First-principles data

Q: What does constrained RPA (on r2SCAN's bands without spin) give for Fe3(PO4)(OH)6·3H2O (R3m, No. 160) (bands: r2scan)?
A: The Hubbard parameter U of the frontier d bands in the constrained random-phase approximation is 5.0 eV, the JH (cRPA, frontier d bands) is 0.50 eV, the frontier d-band interaction-to-bandwidth ratio U/W (cRPA) is 1.15 and the ratio (cost of electron transfer between two ions)/(orbital broadening by hopping) is 3.45.

Task: estimate the constrained RPA (on r2SCAN's bands without spin) result for Na2Co(CO3)2 (R-3, No. 148) (bands: r2scan).
Answer: Hubbard parameter U of the frontier d bands in the constrained random-phase approximation 5.8 eV, JH (cRPA, frontier d bands) 0.57 eV, frontier d-band interaction-to-bandwidth ratio U/W (cRPA) 2.72 and ratio (cost of electron transfer between two ions)/(orbital broadening by hopping) 8.04

Task: estimate the constrained RPA (on r2SCAN's bands without spin) result for Li2RuTaO6 (Pc) (bands: r2scan).
Answer: Hubbard parameter U of the frontier d bands in the constrained random-phase approximation 2.0 eV, JH (cRPA, frontier d bands) 0.22 eV, frontier d-band interaction-to-bandwidth ratio U/W (cRPA) 0.88 and ratio (cost of electron transfer between two ions)/(orbital broadening by hopping) 1.22